First-principles data

diamond cubic Si [Fd-3m], N on Si's site next to Se on Si's site, net spin 0 μB at charge +1 and 1 μB at charge 0; HISS (remark: depends on the cell's size); mass-weighted lattice relaxation ΔQ between the +1 and 0 charge states: 0.48 amu^½ Å; maximum atomic displacement between charge states +1 and 0: 0.03 Å